{"compound": "diamond cubic Si", "space_group": "#227", "system": "O diffusing interstitially, path: the lowest for long-range travel, charge 0", "method": "DFT-r2SCAN", "remark": "a doubtful electronic state; a loosely converged saddle; this method missed its lab check", "migration barrier at -1% strain under uniaxial stress along [110] in the most favourable orientation [eV]": 2.496}